DFT results

1. Al₂Sc₄Lu₂N in No. 139: PBEsol volume 19.7 Å³/atom
2. CoSr₃C₃N₃ in No. 176, (0001) slab, slab thickness = 8.0 Å: r2SCAN specific surface energy 0.71 J/m^2